Computed values

According to DFT-PBEsol, Ru diffusion in fcc Rh along the Σ3 (111) symmetric tilt grain boundary with tilt axis [1-10] (remark: the same calculation in r2SCAN missed its lab check) has a substitutional Ru energy relative to the most stable Ru site there of 0.00 eV and an energy of the Ru_Rh–V_Rh pair relative to the most stable Ru state there of 1.81 eV.